First-principles data

## the gas-phase dissociative electron attachment e⁻ + TaF2 → TaF⁻ + F
CCSD(T)//ωB97X-D3(BJ) results
remark: not checked against measurements; a ground state's spin is unsure
minimum energy thermochemically required for the reaction at 0 K: 5.88 eV

## gas-phase dissociative electron attachment e⁻ + InMe(tBu) → InMe⁻ + tBu
ωB97M-V//ωB97X-D3(BJ) results
remark: not checked against measurements
minimum energy thermochemically required for the reaction at 0 K: 0.54 eV

## the gas-phase dissociative electron attachment e⁻ + Co(iPr-amd) → Co + iPr-amd⁻, iPr-amd: N,N'-diisopropylacetamidinato
r²SCAN-D4//ωB97X-D3(BJ) results
remark: not checked against measurements
minimum energy thermochemically required for the reaction at 0 K: 1.26 eV

## gas-phase dissociative electron attachment e⁻ + SiH3(CH2SiMe3) → SiH2(CH2SiMe3) + H⁻
CCSD(T)//ωB97X-D3(BJ) results
remark: not checked against measurements
minimum energy thermochemically required for the reaction at 0 K: 3.18 eV

## dissociative ionization of gaseous FeF(CO) into Fe(CO) + F⁺ + 2 e⁻ by electron impact
ωB97M-V//ωB97X-D3(BJ) results
remark: not checked against measurements; a ground state's spin is unsure
minimum energy thermochemically required for the reaction at 0 K: 23.24 eV

## the gas-phase ion-pair formation e⁻ + POBr3 → PBr3⁺ + O⁻ + e⁻
B2GP-PLYP-D3(BJ)//ωB97X-D3(BJ) results
remark: not checked against measurements
minimum energy thermochemically required for the reaction at 0 K: 12.94 eV

## gas-phase dissociative electron attachment e⁻ + LaCl2(NHMe) → LaCl2⁻ + NHMe
r²SCAN-D4//ωB97X-D3(BJ) results
remark: not checked against measurements
minimum energy thermochemically required for the reaction at 0 K: 2.50 eV

## dissociative (e,2e) ionization of gas-phase SiH(OH) to OH⁺ and neutral SiH
ωB97M-V//ωB97X-D3(BJ) results
remark: not checked against measurements
minimum energy thermochemically required for the reaction at 0 K: 18.15 eV

## dissociative ionization of gaseous SnF2(OH) to SnF2⁺ + OH + 2e⁻ by electron impact
r²SCAN-D4//ωB97X-D3(BJ) results
remark: not checked against measurements
minimum energy thermochemically required for the reaction at 0 K: 12.60 eV

## gas-phase ion-pair formation e⁻ + 2-C4F6 → CF3CC⁻ + CF3⁺ + e⁻, parent molecule: hexafluoro-2-butyne
B2GP-PLYP-D3(BJ)//ωB97X-D3(BJ) results
remark: not checked against measurements
minimum energy thermochemically required for the reaction at 0 K: 10.36 eV

## gas-phase dissociative ionization e⁻ + YH(vinyl)2 → YH(vinyl) + C2H3⁺ + 2 e⁻
CCSD(T)//ωB97X-D3(BJ) results
remark: not checked against measurements
minimum energy thermochemically required for the reaction at 0 K: 12.20 eV

## gas-phase dissociative electron attachment e⁻ + SiMe2(iBu) → SiMe(iBu) + CH3⁻
PBE0-D3(BJ)//ωB97X-D3(BJ) results
remark: not checked against measurements
minimum energy thermochemically required for the reaction at 0 K: 2.89 eV

## the gas-phase dissociative ionization e⁻ + Hf(NMe2)(OH) → Hf(NMe2) + OH⁺ + 2 e⁻
ωB97M-V//ωB97X-D3(BJ) results
remark: not checked against measurements
minimum energy thermochemically required for the reaction at 0 K: 18.59 eV

## the gas-phase dissociative ionization e⁻ + OsO → Os + O⁺ + 2 e⁻
B2GP-PLYP-D3(BJ)//ωB97X-D3(BJ) results
remark: not checked against measurements; a ground state's spin is unsure; lacks the spin-orbit correction
minimum energy thermochemically required for the reaction at 0 K: 18.77 eV

## the gas-phase ion-pair formation e⁻ + GaH2(NH3) → GaH2⁻ + NH3⁺ + e⁻
r²SCAN-D4//ωB97X-D3(BJ) results
remark: not checked against measurements
minimum energy thermochemically required for the reaction at 0 K: 9.59 eV

## gas-phase dissociative electron attachment e⁻ + CMe4 → CH2tBu⁻ + H, parent molecule: neopentane
PBE0-D3(BJ)//ωB97X-D3(BJ) results
remark: not checked against measurements
minimum energy thermochemically required for the reaction at 0 K: 4.23 eV

## the gas-phase dissociative electron attachment e⁻ + Zn(SiCl3)Cl → ZnCl⁻ + SiCl3
PBE0-D3(BJ)//ωB97X-D3(BJ) results
remark: not checked against measurements
minimum energy thermochemically required for the reaction at 0 K: 0.89 eV

## gas-phase dissociative ionization e⁻ + Hf(OMe)3(SMe) → Hf(OMe)3⁺ + SMe + 2 e⁻
PBE0-D3(BJ)//ωB97X-D3(BJ) results
remark: not checked against measurements
minimum energy thermochemically required for the reaction at 0 K: 9.75 eV

## gas-phase dissociative ionization e⁻ + InMe(SiH3) → InMe + SiH3⁺ + 2 e⁻
ωB97M-V//ωB97X-D3(BJ) results
remark: not checked against measurements
minimum energy thermochemically required for the reaction at 0 K: 9.10 eV

## gas-phase dissociative electron attachment e⁻ + Si(iBu)Cl2 → Si(iBu)Cl⁻ + Cl
B2GP-PLYP-D3(BJ)//ωB97X-D3(BJ) results
remark: not checked against measurements
minimum energy thermochemically required for the reaction at 0 K: 2.51 eV

## the gas-phase dissociative electron attachment e⁻ + NiCp(allyl) → Ni(allyl)⁻ + Cp
B2GP-PLYP-D3(BJ)//ωB97X-D3(BJ) results
remark: not checked against measurements
minimum energy thermochemically required for the reaction at 0 K: 3.64 eV

## dissociative ionization of gaseous IrF(CO)2 to IrF(CO)⁺ + CO + 2e⁻ by electron impact
ωB97M-V//ωB97X-D3(BJ) results
remark: not checked against measurements; unsure, as CCSD(T) disagrees; includes a large, rough spin-orbit shift
minimum energy thermochemically required for the reaction at 0 K: 11.87 eV

## gas-phase dissociative electron attachment e⁻ + GeMe3(OSiH3) → GeMe3 + SiH3O⁻
PBE0-D3(BJ)//ωB97X-D3(BJ) results
remark: not checked against measurements
minimum energy thermochemically required for the reaction at 0 K: 1.58 eV

## the gas-phase dissociative ionization e⁻ + AsH2(OEt) → AsH(OEt)⁺ + H + 2 e⁻
ωB97M-V//ωB97X-D3(BJ) results
remark: not checked against measurements
minimum energy thermochemically required for the reaction at 0 K: 10.72 eV

## dissociative electron attachment to gas-phase CClBr2 yielding CBr2⁻ + Cl
ωB97M-V//ωB97X-D3(BJ) results
remark: not checked against measurements
minimum energy thermochemically required for the reaction at 0 K: 1.09 eV

## reaction LaCl3(C2H4)(g) + e⁻ → LaCl2(C2H4)(g) + Cl⁻(g)
PBE0-D3(BJ)//ωB97X-D3(BJ) results
remark: not checked against measurements
minimum energy thermochemically required for the reaction at 0 K: 1.07 eV

## gas-phase ion-pair formation e⁻ + i-C4H10 → iPr⁺ + CH3⁻ + e⁻, parent molecule: isobutane
r²SCAN-D4//ωB97X-D3(BJ) results
remark: not checked against measurements
minimum energy thermochemically required for the reaction at 0 K: 10.83 eV

## gas-phase dissociative ionization e⁻ + AlCl(OtBu) → Al(OtBu) + Cl⁺ + 2 e⁻
CCSD(T)//ωB97X-D3(BJ) results
remark: not checked against measurements
minimum energy thermochemically required for the reaction at 0 K: 15.84 eV

## electron-impact cracking of IrHF3 gas to IrF3⁺ + H + 2e⁻
r²SCAN-D4//ωB97X-D3(BJ) results
remark: not checked against measurements; includes a large, rough spin-orbit shift; a ground state's spin is unsure
minimum energy thermochemically required for the reaction at 0 K: 13.18 eV

## electron-impact cracking of AlF2(NH2) gas to AlF(NH2)⁺ + F + 2e⁻
PBE0-D3(BJ)//ωB97X-D3(BJ) results
remark: not checked against measurements
minimum energy thermochemically required for the reaction at 0 K: 14.20 eV

## gas-phase dissociative ionization e⁻ + SnMe3(Me-amd) → SnMe3⁺ + Me-amd + 2 e⁻, Me-amd: N,N'-dimethylacetamidinato
PBE0-D3(BJ)//ωB97X-D3(BJ) results
remark: not checked against measurements
minimum energy thermochemically required for the reaction at 0 K: 9.29 eV

## dissociative ionization of gaseous WClBr4 into WClBr3 + Br⁺ + 2 e⁻ by electron impact
PBE0-D3(BJ)//ωB97X-D3(BJ) results
remark: not checked against measurements
minimum energy thermochemically required for the reaction at 0 K: 13.86 eV